Crystal & Symmetry & Case & Method & Remark & Result \\
\hline
splitting of surface-bound AlH(CH$_{3}$)$_{2}$ into adsorbed Al(CH$_{3}$)$_{2}$ and one hydrogen adatom on the aluminum-terminated (110) face of Al$_{3}$Ti precovered with 6.4 iodine atoms per square nanometer & - & A = 1.4 nm² & harmonic transition-state theory on rev-vdW-DF2 & this method missed its lab check on clean surfaces' barriers; the layer has a lower arrangement that the search missed; the barrier may be far too high, as the path may not begin at the reactant's lowest pose; counts from the reactant's rearranged layer; the top may be too high, as its layer is in a higher form than the reactant's; any barrier to entering the layer is left out & log10 of the reactive sticking coefficient at 300 °C, neglecting site blocking by the layer -0.6 \\
isolated Zn adatom on the bare InP(110) surface & - & - & HSE06+D3(BJ)//r2SCAN+rVV10 & the same calculation in r2SCAN+rVV10 missed its lab check on metal adatoms; the adatom is metastable, as it's lower once it enters or rearranges the surface & E$_{ads}$ (vs. isolated atom, negative = bound) -1.045 eV \\
am-HfO$_{2}$ with a surface F concentration of 6.7 at./nm² & - & surface O atom (bonded to 2 Hf, and to Si of the adsorbate; 2.8 Å below the adsorbate-free surface's top heavy atom) beside intact adsorbed SiF4, at a coverage of 0.84/nm² & r2SCAN+rVV10 & one small patch, and a learned potential made the glass; the surface is metastable, as it has a lower form; a bond of the surface opens & internuclear distance of the oxygen-hafnium bond 2.38 Å; length of the O-Si bond to the adsorbed species 1.64 Å \\
Rh in place of one Ru atom 2.3 Å below the stepped Ru(10-15) surface & - & - & RPBE on rescaled rev-vdW-DF2 geometries & the same calculation in rev-vdW-DF2 missed its lab check on pure metals & substitutional formation energy E$_{form}$ (Rh supplied by solid rhodium, Ru removed to solid ruthenium) 0.13 eV; seg. energy (ref. like site at depth 3.9 Å, negative favors this site) 0.14 eV \\
HfCp(NMe2)3 adsorbed on bare wurtzite ZnO(10-10) & - & not dissociated, surface concentration 0.54E14 cm-2 & r2SCAN+rVV10 & partly dissociated, with a bond stretched by over 18% & surface distortion energy 1.22 eV; adsorbate contribution to the deformation energy 3.32 eV; adsorbate-surface interaction energy relative to the deformed fragments -7.56 eV; dispersion component of the adsorption energy from the nonlocal correlation functional -0.98 eV \\
gas-phase reaction Zn(C2H5)2 → Zn(C2H5) + C2H5 & - & - & optB88-vdW//PBE0-D3(BJ) & not checked against measurements & reaction enthalpy at 298 K 250.6 kJ mol⁻¹ \\
amorphous Al2O3 with 7.2 OH per nm² & - & O atom (bonded to C and Si; accepting an H bond from N, accepting an H bond from O) of intact adsorbed (3-aminopropyl)triethoxysilane, coverage 0.45 per nm² & PBEsol ΔSCF on r2SCAN+rVV10 geometries & not checked against measurements; one small patch, and a learned potential made the glass; the surface is metastable, as it has a lower form & core-level O 1s binding-energy shift (relative to O bonded to C and Si in gaseous APTES) 0.33 eV \\
reaction WCl$_{6}$* → WCl$_{5}$* + Cl* on Si-terminated tetragonal WSi$_{2}$(112) precovered with 4.8 CH$_{3}$ per nm² & - & A = 1.24 nm² & optB88-vdW//rev-vdW-DF2 & the same calculation in rev-vdW-DF2 missed its lab check on clean surfaces' barriers; an adsorbed state may be short-lived; the barrier may be too high, as the path starts above the reactants' lowest state; the layer rearranges into a higher form than its reference, and a lower one may exist & E$_{a}$,rev (from separately adsorbed products) 0.38 eV \\
hydroxylated (101) face of α-cristobalite SiO$_{2}$ with 4.9 OH nm⁻² present as single silanols & - & band of the In-O stretch of O bonded to Hf and In (one mode per cell) at the reacting site after the step Hf-O-H* + InMe3 → Hf-O-InMe2* + CH4 (earlier: HfCl4 binds at O-H and loses Cl as HCl, then H2O replaces the grafted group's Cl with OH, releasing HCl (three times)), simulation cell of 1.6 nm² & rev-vdW-DF2 & not checked against measurements; the product may have lower forms; less sure, as it couples to atoms that were held & IR intensity per cell from the dynamic dipole normal to the surface 130 km/mol \\
amorphous Ga-Zn-O with Ga:Zn = 2:1 & - & Zn atom (bonded to 4 O; 3.00 Å from the defect) at an O vacancy with one H 2.2 Å away (charge -1; as H on metal; the missing O was bonded to 2 Ga and 1 Zn; the metals nearest to the vacant site are Ga at 1.2 Å, Zn at 1.9 Å, Ga at 2.4 Å, Ga at 2.7 Å and Zn at 3.1 Å) & LAK on r2SCAN geometries & such values missed their lab check; a learned potential made the glass; metals trap two of the electrons & C_Q (e²qQ/h) of ⁶⁷Zn -17.1 MHz \\
wurtzite GaN & - & O dopant on a N site paired with a Mn dopant on a Ga site (ON–MnGa), charge +1, spin 2, about Cs symmetry, nucleus: Ga with 4 N at 1.94 to 1.95 Å, 3.11 Å from the atom with the most spin, mean of 2 alike & DFT-HSE06 & the isotropic part lacks core polarization & smallest-magnitude principal value of the ⁶⁹Ga hyperfine tensor 12.2 MHz; ⁶⁹Ga principal hyperfine coupling constant (second largest in magnitude) 13.1 MHz; principal value of A(⁶⁹Ga) with the greatest magnitude 15.8 MHz \\
m-ZrO$_{2}$ & - & Nb dopant on a Zr site paired with a N dopant on an O site (NbZr–NO), charge +1, spin 1/2, on the O site with 3 Zr at a mean 2.09 Å, about C1 symmetry, nucleus: O with 1 Nb at 1.91 Å and 2 Zr at 2.18 to 2.26 Å, 2.66 Å from the atom with the most spin & DD-PBE0 on HSE06 geometries & this charge is never the stable one; the sign means little, as η is near 1 & ¹⁷O C$_{Q}$ -1.44 MHz \\
oxygen-vacancy–chlorine complex near the interface of a-SiO$_{2}$-capped β-Ga$_{2}$O$_{3}$($\bar{2}$01) & - & 1.0 Å from interface 1 on the β-Ga$_{2}$O$_{3}$ side & DFT-HSE06 & one site in one model & total spin moment in charge state +1 0.00 Bohr magnetons; nearest-neighbour distance of the Cl atom (Cl–Ga), q = +1 2.264 Å; q$_{IAO}$(Cl), charge state +1 -0.02 e \\
Ca-substituted polar orthorhombic ZrO$_{2}$ with Ca on 6.25% of cation sites and 3.12% of the O sites vacant to compensate it & - & (111) film, 0% epitaxial strain, one Zr$_{30}$Ca$_{2}$O$_{62}$ SQS supercell & DFT-r2SCAN & not checked against measurements; the polar phase is strongly distorted & theoretical bandgap (counting any defect levels) 4.22 eV \\
amorphous In-Ga-O with In:Ga = 3:1 & - & O atom (bonded to 1 In and 2 Ga; to 2 In and 2 Ga without the defect; 3.27 Å from the defect) at an O vacancy (charge +2; the missing O was bonded to 3 In and 1 Ga; nearest metals In at 1.9 Å, In at 2.2 Å, Ga at 2.4 Å, In at 2.6 Å and In at 3.3 Å) & DFT-r2SCAN & such values missed their lab check; a learned potential made the glass & ¹⁷O C_Q 2.77 MHz; electric-field-gradient (EFG) asymmetry η 0.73 \\
amorphous In-Ga-Zn oxide (In:Ga:Zn = 2:3:1) & - & 102 O atoms, defect-free, quenched sample 6 & DFT-r2SCAN & not checked against measurements; a learned potential made the glass & initial-state O 1s core-electron binding energy (CEBE) relative to the mean of all O atoms, averaged across the 28 with bonds to 1 In and 2 Ga -0.10 eV; average initial-state O 1s XPS chemical shift from the overall mean binding energy for the 5 atoms coordinated to 1 In, 2 Ga and 1 Zn 0.55 eV; average initial-state O 1s XPS chemical shift from the overall mean binding energy for the 7 atoms coordinated to 1 In, 1 Ga and 1 Zn -0.15 eV; average initial-state O 1s XPS chemical shift from the overall mean binding energy for the 5 atoms coordinated to 1 In, 1 Ga and 2 Zn 0.33 eV \\
gas-phase formation of Rh(CH$_{3}$)$_{4}$F$_{2}$ and Al(CH$_{3}$)$_{2}$F from Rh(CH$_{3}$)$_{3}$F$_{3}$ and Al(CH$_{3}$)$_{3}$ via ligand exchange & - & - & ωB97M-V//ωB97X-D3(BJ) & not checked against measurements; a species has a lower, rearranged form & enthalpy of reaction at 298 K -188.9 kJ mol⁻¹; Gibbs free energy change for the reaction at 100 °C and 1 bar -183.1 kJ mol⁻¹; Gibbs free energy change for the reaction at 200 °C and 1 bar -181.9 kJ mol⁻¹; Gibbs free energy change for the reaction at 300 °C and 1 bar -180.6 kJ mol⁻¹; Gibbs free energy change for the reaction at 400 °C and 1 bar -179.3 kJ mol⁻¹ \\
InGaZnO4 (R3m) with Re on 11.1% of the In sites (1.4×10²¹ cm⁻³) & - & crystal with Ga and Zn in separate layers, periodic array of neutral dopants, at the undoped r2SCAN lattice, no spin-orbit coupling & HSE06 on r2SCAN geometries & not checked against measurements; unreliable, as the coarse k-mesh may polarize the carriers falsely & exchange splitting of the valence band maximum (minority minus majority spin) 0.009 eV; conduction band edge spin splitting (minority minus majority) 0.008 eV \\
amorphous In-Zn-O with In:Zn = 5:1 & - & In atom (bonded to 5 O; 2.82 Å from the defect) at interstitial H (charge +1; as a hydroxyl; nearest metals In at 2.6 Å, In at 2.7 Å, In at 2.8 Å, In at 2.9 Å and In at 3.1 Å) & LAK on r2SCAN geometries & such values missed their lab check, which had only other elements; a learned potential made the glass & ¹¹⁵In C_Q 235 MHz \\
zinc-blende CdTe & - & Pb dopant on a Cd site (PbCd), total spin moment of 0 μB in the +2 charge state and 1 μB in the +1 charge state & HISS & - & generalised configuration coordinate offset ΔQ between the +2 and +1 charge states 3.69 amu^½ Å; largest atom displacement on changing charge state, +2/+1 0.13 Å \\
(0001)-oriented wurtzite-type Al$_{0.67}$Sc$_{0.33}$N between Ru(0001) electrodes at zero bias & - & 8 cation planes thick, ordered alloy with zigzag chains of the rarer cation, hcp Ru strained to fit the film, abrupt single-domain model, polarized from bottom to top, with one N moved from the film's outermost layer into the electrode at the bottom interface, one per 83 Å², neutral cell & RPBE on r2SCAN+rVV10 geometries & not checked against measurements & net energy of relocating that N atom into the electrode 3.12 eV \\
cubic ordered In$_{0.75}$Al$_{0.25}$As & P$\bar{4}$3m, no. 215 & Mn dopant on an Al site (MnAl), ordered alloy, at the chemical-potential limit that minimizes the defect formation energy, μ_Mn = -1.04 eV and μ_Al = -1.22 eV referenced to the elements & r2SCAN+rVV10 with HSE06 band edges & not converged with the cell's size; not checked against measurements & defect formation energy of the 0 charge state for E$_{F}$ at the valence band edge 1.14 eV \\
interstitial H near the interface of amorphous Al2O3 on amorphous SiO2 & - & 0.7 Å into the amorphous SiO2 from interface 1, bonded to 1 O at charge +1, bonded to 2 Al at charge -1, Fermi level at the VBM of amorphous Al2O3, against H2 molecules & DFT-r2SCAN & one site in one model; its depth differs with its charge; not checked against measurements & ΔH$_{f}$ (q = -1) 3.45 eV \\
orthorhombic ZrSi$_{2}$ & Cmcm, no. 63 & vacancy-assisted Ni migration, replacing Si, paired with a vacancy on the Si sublattice, axis lengths c < a < b & DFT-r2SCAN & - & Bader charge on Ni at the saddle point -0.63 e; m_Ni at the TS 0 Bohr magnetons; V$_{rel}$ (saddle point) -2.2 Å³; d$_{min}$(Ni-Si) at the TS 2.23 Å; d$_{min}$(Ni-Zr) at the TS 2.70 Å \\